Crystal; Space group; Case; Theory; Remark; Result
Ge5C3; P-43m; -; optB88-vdW; -; highest Γ-point phonon frequency of the simulation cell 575.3 cm^-1
magnesium silicon diphosphide; R-3m; (10-10) face, 7.1 Å thin film; DFT-PBE; doubtful; D(E) averaged from about 0.2 eV below to about 0.2 eV above EF 0.301 states/eV per atom